First-principles data

Q: What does LAK on r2SCAN geometries give for an H atom (neighbours Zn at 1.78 Å (which has 4 O), In at 2.18 Å (4 O); nearest O at 2.37 and 2.42 Å) with the most spin in its sphere at an O vacancy holding two H (charge +1; as two H on metals; the missing O was bonded to 3 In and 1 Zn; nearest metals In at 2.0 Å, Zn at 2.1 Å, In at 2.3 Å, In at 2.5 Å and Zn at 3.6 Å) in amorphous 2:1:2 indium-gallium-zinc oxide (remark: a learned potential made the glass; the structure isn't a minimum in HSE06; this form is never the stable one in HSE06)?
A: The site-projected s spin magnetisation (PAW sphere) is 0.193 electrons.

Task: estimate the ωB97M-V//ωB97X-D3(BJ) result for the gas-phase ion-pair formation e⁻ + GeClBr3 → GeClBr2⁺ + Br⁻ + e⁻ (remark: not checked against measurements).
Answer: Eth (thermochemical, 0 K) 8.02 eV

Task: estimate the optB88-vdW//rev-vdW-DF2 result for CHC adsorbed on Ru(0001) (remark: the same calculation in rev-vdW-DF2 missed its lab check).
Answer: formation energy ΔEf with respect to gaseous CH4 and H2 1.96 eV

Task: estimate the DFT-r2SCAN result for an In atom (bonded to 6 O; to 5 O without the defect; 3.97 Å from the defect) at interstitial H (charge +1; as a hydroxyl; nearest metals In at 2.3 Å, Ga at 2.4 Å, In at 2.5 Å, Ga at 2.6 Å and Ga at 2.9 Å) in amorphous InGaZnO4 (a-InGaZnO4) (remark: not checked against measurements; a learned potential made the glass; without the cell's charged background, about 0.2 eV higher per unit of positive charge; with the core hole its sign may differ).
Answer: initial-state indium 1s core-electron binding energy minus its mean value in the film without defects -0.06 eV and ΔEB(In 1s, initial state) with respect to the same site in the defect-free cell 0.03 eV

Q: What does r2SCAN+rVV10 give for the etch step *Mo + *Cl → MoCl(g) (the Mo is an adatom, and takes Cl from the terrace) on Cl-covered Mo(110) (0.9 Cl atoms per nm² on the terrace) (cell area 1.12 nm²)?
A: The Mo-Cl separation at the saddle point (bond formed in the reaction) is 2.91 angstrom, the Mo–Cl distance at the saddle point, shorter of two bonds broken by the reaction is 3.24 angstrom, the Mo-Cl distance at the transition state, a bond that the reaction breaks, longer of two is 4.48 angstrom and the minimum possible magnitude of the TS imaginary frequency is 76 cm-1.

Q: What does a collision-limit estimate on CCSD(T)//PBE0-D3(BJ) give for the gas-phase reaction CI4 → CI3 + I (remark: not checked against measurements)?
A: The maximum possible log10 k∞ at 200 °C, k∞ in s⁻¹ is 0.1, the maximum possible log10 k∞ at 300 °C, k∞ in s⁻¹ is 3.2 and the maximum possible log10 k∞ at 400 °C, k∞ in s⁻¹ is 5.3.

Task: estimate the LAK with a full core hole on r2SCAN geometries result for an O atom (neighbours Ga at 1.90 Å (which has 4 O), Ga at 2.00 Å (4 O), Ga at 2.12 Å (4 O), Ga at 2.14 Å (5 O); 2.28 Å from the defect) at an O vacancy (charge 0; the missing O was bonded to 3 Ga; nearest metals Ga at 1.5 Å, Ga at 1.7 Å, Ga at 2.0 Å, Ga at 2.8 Å and Ga at 3.1 Å) in amorphous Ga2O3 (a-Ga2O3) (1 eV smearing, energy calibration from the experimental ZnO peak position) (remark: not checked against measurements; a learned potential made the glass).
Answer: height of the only peak in the O K-edge absorption cross-section 1.37 Mb

Q: What does HSE06 on r2SCAN geometries give for an H atom (of a hydroxyl; nearest O at 1.001 and 1.65 Å; its O has Ga at 1.87 Å (which has 4 O), In at 2.13 Å (5 O)) at interstitial H (charge +1; as a hydroxyl; nearest metals In at 2.5 Å, Ga at 2.5 Å, In at 2.6 Å, Ga at 3.0 Å and Ga at 3.0 Å) in amorphous 1:2:1 indium-gallium-zinc oxide (remark: such values missed their lab check, which had only other elements; a learned potential made the glass; includes a lasting rearrangement of the glass)?
A: The C_Q (e²qQ/h) of ²H is 0.192 MHz and the asymmetry ηQ of the quadrupole coupling tensor is 0.16.

Task: estimate the DFT-HSE06 result for substitutional defect Cu_In in an unsupported InSe sheet one monolayer thick (remark: the defect holds the carrier little better than the perfect sheet does; a charge is only barely stable; such values missed their lab check).
Answer: (2+/+) double donor level above the valence band -0.23 eV, (2+/+) double donor level below the conduction band 2.50 eV and (+2/+1) charge transition level relative to the vacuum level -6.67 eV

Task: estimate the r2SCAN on HSE06 geometries result for Cl on C's site next to a vacancy of Si in 4H-SiC (P63mc) (4H polytype, charge 0, spin 1/2, on the hexagonal site of C and the quasi-cubic site of Si, about C1 symmetry, nucleus: Si with 4 C at 1.83 to 1.90 Å, 1.83 Å from the atom with the most spin) (remark: the isotropic part lacks core polarization).
Answer: ²⁹Si a_iso 31.6 MHz and anisotropic HF interaction constant b for ²⁹Si (defined by A∥ = a + 2b) 0.86 MHz

Task: estimate the HSE06-D3(BJ)//r2SCAN+rVV10 result for the reaction C5H7O2* + H2O → Hacac + OH* at a full inhibitor layer of acetylacetone (enol) (bound by Hacac + OH* → C5H7O2* + H2O; 2.8 per nm²) on OH-covered Cu2O(100) (5.6 bridging OH per nm²), a model for native Cu oxide (supercell area of 1.43 nm²) (remark: r2SCAN+rVV10 missed its lab check on layers' densities and losses; a higher saddle may lie on the way; the saddle covers only part of the step; the top comes before the co-reactant splits).
Answer: activation energy from the adsorbed state 1.16 eV and TS energy relative to separated reactants 0.69 eV

Q: What does DFT-r2SCAN give for potassium interstitial in amorphous Nb2O5 (EF at midgap) (remark: not checked against measurements; a learned potential made the glass)?
A: The equilibrium charge state is 1 e.